Computed values

a free-standing (11-20) film of 10 cation layers cut from wurtzite (P63mc) ZnO (with 3 HF taken up on each face per 29 Å² cell) was studied in r2SCAN+rVV10 (remark: not checked against measurements), where its mean metal–ligand bond length of surface OH species attached to 3 metal centres equals 2.02 Å, its Bader group charge averaged over surface OH species with 3-fold cation coordination equals -0.62 e, its average metal–H2O bond length of surface μ_1-H2O equals 1.97 Å and its average Bader charge on surface H2O species coordinated to 1 metal atom equals 0.09 e.